SCAN run on YbNi2As2 (I4/mmm, no. 139) finished: electronic density of states near the Fermi level (within about 0.4 eV) = 0.540 states/eV per atom
DFT-HSE06 run on Al2SbAs (P-6m2, no. 187), 1 + 1 superlattice finished: ΔHf = -0.13 eV per atom